LAK on r2SCAN geometries gives an O atom (bonded to 2 In and 1 Ga; 3.77 Å from the defect) at interstitial H (charge -1; as H on metal; nearest metals Ga at 1.6 Å, Ga at 2.5 Å, In at 2.7 Å, Ga at 3.2 Å and Ga at 3.8 Å) in amorphous InGaZnO4 of low density (5.24 g/cm³) (remark: such values missed their lab check; a learned potential made the glass; usually not the lowest form at this charge) a nuclear quadrupole coupling constant C_Q of ¹⁷O of 4.88 MHz. r2SCAN predicts that an O atom (bonded to 1 In, 1 Ga and 1 Zn; 3.24 Å from the defect) at an O vacancy (charge 0; the missing O was bonded to 3 In and 1 Ga; nearest metals Ga at 1.4 Å, In at 1.8 Å, In at 2.3 Å, In at 2.9 Å and Ga at 3.7 Å) in amorphous In-Ga-Zn oxide (In:Ga:Zn = 3:2:1) (remark: such values missed their lab check; a learned potential made the glass; the structure isn't a minimum in HSE06) has a nuclear quadrupole coupling constant C_Q of ¹⁷O of 4.98 MHz and an asymmetry parameter η of the electric field gradient tensor of 0.12. HSE06 on r2SCAN geometries predicts that an O atom (bonded to 4 In; 3.14 Å from the defect) at an O vacancy (charge +2; the missing O was bonded to 4 In; nearest metals In at 2.2 Å, In at 2.4 Å, In at 2.4 Å, In at 2.7 Å and In at 4.0 Å) in In₂O₃ in the amorphous state (remark: such values missed their lab check; a learned potential made the glass) has a nuclear quadrupole coupling constant C_Q of ¹⁷O of 1.79 MHz. r2SCAN with semicore states predicts that an O atom (bonded to 3 Ga at 1.85 to 1.90 Å) (the lower in coupling of 2 such) in amorphous InGaZnO_x (In/Ga/Zn molar ratio 2/3/1) (pristine, quenched model 1) (remark: such values missed their lab check; a learned potential made the glass) has a nuclear quadrupole coupling constant C_Q of ¹⁷O of 5.33 MHz. HSE06 on r2SCAN geometries gives an O atom (bonded to 2 In, 1 Ga and 1 Zn; 3.72 Å from the defect) at interstitial H (charge +1; as a hydroxyl; nearest metals Zn at 2.3 Å, Ga at 2.5 Å, Zn at 2.5 Å, In at 2.6 Å and Zn at 2.9 Å) in amorphous InGaZnO_x (In/Ga/Zn molar ratio 1/1/4) (remark: such values missed their lab check; a learned potential made the glass; includes a lasting rearrangement of the glass; the sign means little, as η is near 1) a nuclear quadrupole coupling constant C_Q of ¹⁷O of -2.37 MHz. LAK on r2SCAN geometries gives an O atom (bonded to 1 In and 2 Zn; to 2 In and 2 Zn without the defect; 3.02 Å from the defect) at an O vacancy holding two H (charge +2; as one H on metal and a hydroxyl; the missing O was bonded to 1 In, 1 Ga and 1 Zn; nearest metals Zn at 1.7 Å, Ga at 2.0 Å, In at 2.8 Å, Zn at 3.3 Å and Zn at 3.3 Å) in amorphous InGaZnO_x (In/Ga/Zn molar ratio 5/1/6) (remark: such values missed their lab check; a learned potential made the glass) a nuclear quadrupole coupling constant C_Q of ¹⁷O of 3.40 MHz. LAK on r2SCAN geometries predicts that an O atom (bonded to 2 Ga and 1 Zn; 2.84 Å from the defect) at an O vacancy holding one H (charge -1; as H on metal; the missing O was bonded to 3 Ga; nearest metals Ga at 1.8 Å, Ga at 1.9 Å, Ga at 2.3 Å, Zn at 3.1 Å and Zn at 3.2 Å) in amorphous ternary oxide containing gallium and zinc in a mole ratio of 1 to 1 (remark: such values missed their lab check; a learned potential made the glass; metals trap two of the electrons, and in HSE06 such forms are almost never as stable as charge +1) has a nuclear quadrupole coupling constant C_Q of ¹⁷O of 5.45 MHz. r2SCAN gives an O atom (bonded to 3 In and 1 Zn; 3.62 Å from the defect) at interstitial H (charge +1; as a hydroxyl; nearest metals Ga at 2.5 Å, In at 2.7 Å, Ga at 2.8 Å, Zn at 2.8 Å and In at 2.9 Å) in amorphous InGaZnO_x (In/Ga/Zn molar ratio 2/2/1) (remark: such values missed their lab check; a learned potential made the glass) a nuclear quadrupole coupling constant C_Q of ¹⁷O of -2.57 MHz and an asymmetry parameter η of the electric field gradient tensor of 0.55. LAK on r2SCAN geometries predicts that an O atom (bonded to 2 In and 2 Zn; 3.58 Å from the defect) at an O vacancy holding two H (charge +2; as one H on metal and a hydroxyl; the missing O was bonded to 2 In and 2 Zn; nearest metals In at 2.0 Å, Zn at 2.1 Å, In at 2.7 Å, Zn at 3.3 Å and Zn at 3.4 Å) in amorphous In-Zn oxide (In:Zn = 2:1) (remark: such values missed their lab check; a learned potential made the glass) has a nuclear quadrupole coupling constant C_Q of ¹⁷O of 2.47 MHz. r2SCAN predicts that an O atom (bonded to 2 In and 1 Ga; 3.32 Å from the defect) at interstitial H (charge +1; as a hydroxyl; nearest metals Zn at 2.4 Å, In at 2.5 Å, Ga at 2.6 Å, Ga at 2.9 Å and In at 2.9 Å) in amorphous InGaZnO_x (In/Ga/Zn molar ratio 3/1/2) (remark: such values missed their lab check; a learned potential made the glass; includes a lasting rearrangement of the glass) has a nuclear quadrupole coupling constant C_Q of ¹⁷O of 4.81 MHz and an asymmetry parameter η of the electric field gradient tensor of 0.57. HSE06 on r2SCAN geometries gives an O atom (neighbours Ga at 1.88 Å (which has 5 O), Ga at 2.10 Å (5 O), In at 2.27 Å (6 O), In at 2.36 Å (4 O); 1.99 Å from the defect) at an O vacancy holding one H (charge -1; as H on metal; the missing O was bonded to 1 In, 1 Ga and 2 Zn; nearest metals Ga at 1.5 Å, Zn at 1.9 Å, Zn at 2.6 Å, In at 2.7 Å and Ga at 3.6 Å) in amorphous InGaZnO_x (In/Ga/Zn molar ratio 1/3/2) (remark: such values missed their lab check; a learned potential made the glass; it may ionize in a larger cell; metals trap two of the electrons, and in HSE06 such forms are almost never as stable as charge +1) a nuclear quadrupole coupling constant C_Q of ¹⁷O of -3.44 MHz and an asymmetry parameter η of the electric field gradient tensor of 0.55. LAK on r2SCAN geometries predicts that an O atom (bonded to 1 In, 1 Ga and 2 Zn; 2.46 Å from the defect) at interstitial H (charge +1; as a hydroxyl; nearest metals Zn at 2.3 Å, In at 2.6 Å, In at 2.8 Å, Ga at 2.8 Å and Zn at 3.3 Å) in amorphous InGaZnO_x (In/Ga/Zn molar ratio 1/1/2) (remark: such values missed their lab check; a learned potential made the glass) has a nuclear quadrupole coupling constant C_Q of ¹⁷O of -3.52 MHz. HSE06 on r2SCAN geometries predicts that an O atom (bonded to 1 In, 1 Ga and 1 Zn; 2.35 Å from the defect) at interstitial H (charge -1; as a hydroxyl; nearest metals Zn at 2.5 Å, In at 2.7 Å, In at 2.7 Å, In at 2.9 Å and Ga at 3.1 Å) in amorphous InGaZnO_x (In/Ga/Zn molar ratio 4/2/3) (remark: such values missed their lab check; a learned potential made the glass; it may ionize in a larger cell; metals trap two of the electrons, and in HSE06 such forms are almost never as stable as charge +1; the sign means little, as η is near 1) has a nuclear quadrupole coupling constant C_Q of ¹⁷O of -3.49 MHz. r2SCAN with semicore states gives an O atom (bonded to 3 Ga at 1.85 to 1.92 Å) in Ga₂O₃ in the amorphous state (pristine, quenched model 3) (remark: such values missed their lab check; a learned potential made the glass) a nuclear quadrupole coupling constant C_Q of ¹⁷O of 4.56 MHz. r2SCAN with semicore states gives an O atom (bonded to 2 Ga and 2 Zn at 1.83 to 2.21 Å) in amorphous InGaZnO_x (In/Ga/Zn molar ratio 1/3/6) (pristine, quenched model 2) (remark: such values missed their lab check; a learned potential made the glass) a nuclear quadrupole coupling constant C_Q of ¹⁷O of -3.06 MHz. LAK on r2SCAN geometries gives an O atom (bonded to 4 In; to 3 In without the defect; 2.85 Å from the defect) at an O vacancy holding two H (charge 0; as two H on metals; the missing O was bonded to 3 In and 1 Zn; nearest metals In at 2.1 Å, In at 2.2 Å, Zn at 2.3 Å, In at 3.1 Å and In at 3.2 Å) in amorphous InGaZnO_x (In/Ga/Zn molar ratio 10/1/1) (remark: such values missed their lab check; a learned potential made the glass; the sign means little, as η is near 1) a nuclear quadrupole coupling constant C_Q of ¹⁷O of 1.85 MHz. HSE06 on r2SCAN geometries gives an O atom (bonded to 3 In; 3.05 Å from the defect) at an O vacancy holding two H (charge 0; as two H on metals; the missing O was bonded to 1 In and 2 Ga; nearest metals Ga at 1.9 Å, Ga at 2.0 Å, In at 2.2 Å, In at 3.5 Å and Ga at 3.7 Å) in amorphous ternary oxide containing indium and gallium in a mole ratio of 1 to 1 (remark: such values missed their lab check; a learned potential made the glass) a nuclear quadrupole coupling constant C_Q of ¹⁷O of 4.79 MHz. LAK on r2SCAN geometries gives an O atom (bonded to 2 In, 1 Ga and 1 Zn at 1.85 to 2.43 Å) in amorphous InGaZnO_x (In/Ga/Zn molar ratio 2/1/3) (pristine, quenched model 2) (remark: such values missed their lab check; a learned potential made the glass) a nuclear quadrupole coupling constant C_Q of ¹⁷O of 2.30 MHz. r2SCAN gives an O atom (bonded to 2 In and 2 Zn; 3.25 Å from the defect) at an O vacancy (charge 0; the missing O was bonded to 2 In, 1 Ga and 1 Zn; nearest metals Ga at 1.8 Å, In at 2.1 Å, In at 2.1 Å, Zn at 2.5 Å and Ga at 3.5 Å) in amorphous InGaZnO_x (In/Ga/Zn molar ratio 5/1/3) (remark: such values missed their lab check; a learned potential made the glass) a nuclear quadrupole coupling constant C_Q of ¹⁷O of 1.87 MHz and an asymmetry parameter η of the electric field gradient tensor of 0.12. r2SCAN with semicore states predicts that an O atom (bonded to 1 In and 3 Zn at 1.99 to 2.20 Å) (the lower in coupling of 2 such) in amorphous ternary oxide containing indium and zinc in a mole ratio of 1 to 2 (pristine, quenched model 1) (remark: such values missed their lab check; a learned potential made the glass) has a nuclear quadrupole coupling constant C_Q of ¹⁷O of 2.39 MHz. LAK on r2SCAN geometries gives an O atom (neighbours Ga at 1.87 Å (which has 4 O), In at 2.20 Å (5 O), In at 2.26 Å (3 O), In at 2.43 Å (6 O); 3.08 Å from the defect) at an O vacancy (charge 0; the missing O was bonded to 2 In and 1 Zn; nearest metals In at 1.3 Å, In at 2.2 Å, Zn at 2.8 Å, Ga at 3.2 Å and In at 3.5 Å) in amorphous In-Ga-Zn oxide (In:Ga:Zn = 3:1:1) (remark: such values missed their lab check; a learned potential made the glass; includes a lasting rearrangement of the glass) a nuclear quadrupole coupling constant C_Q of ¹⁷O of -2.16 MHz and an asymmetry parameter η of the electric field gradient tensor of 0.77. LAK on r2SCAN geometries predicts that an O atom (bonded to 4 Zn; 3.96 Å from the defect) at interstitial H (charge +1; as a hydroxyl; nearest metals Zn at 2.5 Å, Zn at 2.5 Å, Zn at 2.7 Å, Zn at 2.9 Å and Zn at 3.2 Å) in amorphous ternary oxide containing gallium and zinc in a mole ratio of 1 to 2 (remark: such values missed their lab check; a learned potential made the glass; includes a lasting rearrangement of the glass) has a nuclear quadrupole coupling constant C_Q of ¹⁷O of 2.15 MHz. LAK on r2SCAN geometries predicts that an O atom (bonded to 1 In and 2 Ga; 3.37 Å from the defect) at an O vacancy (charge +2; the missing O was bonded to 1 In, 1 Ga and 2 Zn; nearest metals Zn at 1.9 Å, In at 2.4 Å, Zn at 2.8 Å, Ga at 2.8 Å and Ga at 3.6 Å) in amorphous InGaZnO_x (In/Ga/Zn molar ratio 2/1/1) (remark: such values missed their lab check; a learned potential made the glass; includes a lasting rearrangement of the glass) has a nuclear quadrupole coupling constant C_Q of ¹⁷O of 3.38 MHz. HSE06 on r2SCAN geometries predicts that an O atom (bonded to 1 In and 2 Ga; 3.17 Å from the defect) at an O vacancy (charge 0; the missing O was bonded to 3 Ga; nearest metals Ga at 1.5 Å, Ga at 1.8 Å, Ga at 2.1 Å, Ga at 3.2 Å and Ga at 3.5 Å) in amorphous In-Ga oxide (In:Ga = 1:5) (remark: such values missed their lab check; a learned potential made the glass) has a nuclear quadrupole coupling constant C_Q of ¹⁷O of 5.37 MHz.